Computed values

zirconium(IV) selenide (space group Fm3̄m, No. 225) | MACE-MPA-0 (machine-learned potential) (remark: doubtful: it includes the strain energy of another functional's geometry) | E − E(P42/nmc): 9.04 meV per atom
zirconium disulphide (space group Pa3̄, No. 205) | LDA (VWN) (remark: doubtful: it includes the strain energy of another functional's geometry) | E − E(P42/nmc): 80.71 meV per atom